At the optB88-vdW//rev-vdW-DF2 level, MoOCl4* dissociation to MoOCl3* + Cl* on B/Mo(321) with 16.2 B atoms/nm² (1.11 nm² cell) (remark: the same calculation in rev-vdW-DF2 missed its lab check on clean surfaces' barriers; the search may have missed a lower arrangement of the layer) shows an E_a,app (from the gas-phase reactant) of -3.85 eV and a transition-state energy relative to that on the clean surface, both referenced to the gas phase of 2.86 eV. At the r2SCAN+rVV10 level, a C atom (bonded to 3 H and N; one of 2 alike) of intact adsorbed SiMe3(NMe2) on bare zinc-blende ZnS(110) (coverage 0.82 per nm²) shows a min. C-H bond distance of 1.09 angstrom, a maximum C–H bond length of 1.10 angstrom, a r(C-N) of 1.48 angstrom and a height above the topmost non-hydrogen atom of the adsorbate-free surface of 1.9 angstrom. At the HSE06 on r2SCAN geometries level, an O atom (bonded to 3 Ga; 3.32 Å from the defect) at an O vacancy holding one H (charge +1; as H on metal; the missing O was bonded to 2 Ga and 2 Zn; nearest metals Ga at 2.2 Å, Zn at 2.4 Å, Ga at 2.4 Å, Zn at 2.6 Å and Ga at 3.5 Å) in a-Ga-Zn-O (cation ratio Ga:Zn = 2:1) (remark: such values missed their lab check; a learned potential made the glass) shows an electric quadrupole coupling constant C_Q of the O-17 nucleus of 5.70 MHz. At the HSE06//r2SCAN+rVV10 level, the removal of one surface atom as SiCl4(g) on α-quartz SiO2(10-10) with 7.6 vicinal silanols per nm², after adsorbing 6.1 HCl per nm² (1.31 nm² cell) (remark: not checked against measurements; an upper bound) shows a ΔE_removal at the most favorable site found, with any ligands drawn from the surface of 3.98 eV. According to BEEF-vdW on rev-vdW-DF2 geometries, an ordered monolayer of the thiol C6H5F9S (R-SH → RS* + ½ H2, R = 1H,1H,2H,2H-perfluorohexyl) on adsorbate-free Rh(111) surface (2.3 molecules per nm², 1 per cell) (remark: this kind of calculation missed its lab check; such changes were mostly too negative) has a change in work function after coating (Δφ) of 0.06 eV. According to r²SCAN, an O atom (bonded to 1 In and 2 Ga; 3.58 Å from the defect) at an O vacancy holding one H (charge -1; as H on metal; the missing O was bonded to 1 In and 2 Ga; nearest metals In at 1.8 Å, Ga at 1.8 Å, Ga at 2.4 Å, Zn at 2.8 Å and In at 2.9 Å) in amorphous indium gallium zinc oxide with an atomic ratio of In:Ga:Zn = 2:3:1 (remark: not checked against measurements; a learned potential made the glass; metals trap two of the electrons, and in HSE06 such forms are almost never as stable as charge +1; without the cell's charged background, about 0.2 eV higher per unit of positive charge; with the core hole its sign may differ) has an O 1s binding energy shift in the initial-state approximation, relative to the O mean in the pristine film of -0.55 eV and an initial-state oxygen 1s core-electron binding energy minus that of the same atom without the defect of 0.03 eV. At the HSE06 ΔSCF on HSE06+D3(BJ) geometries level, an O atom (bonded to 3 Hf at 2.01 to 2.17 Å; 2.5 Å from the defect's centre; 4.1 Å into the amorphous HfO2 from the interface) at an O vacancy (charge 0; 3.2 Å into the amorphous HfO2 from the interface) in a stack of amorphous HfO2 on monolayer WS2 (remark: atoms' shifts narrowly missed their lab check; one small model of the interface) shows an O 1s binding energy shift with respect to the same atom without the defect of 0.06 eV. At the optB88-vdW//rev-vdW-DF2 level, CH3OH* → CH3* + OH* on C2H5-precovered Ru(0001) (5.9 C2H5/nm²) (1.02 nm² cell) (remark: not checked against measurements) shows a ΔE_r (each adsorbed species calculated separately) of -0.14 eV.